Calculated properties

Within LDA, GaAlSTeSe (P1) (remark: doubtful: it includes the strain energy of another functional's geometry) is found to have an energy of mixing from GaAlSSe2 and GaAlSTe2 in the Cc structure of 8.373 meV/atom.
Ga2Al2S2Te3Se (P1) was studied in LDA (remark: doubtful: it includes the strain energy of another functional's geometry), where its energy of mixing from GaAlSSe2 and GaAlSTe2 in the Cc structure equals 10.04 meV/atom.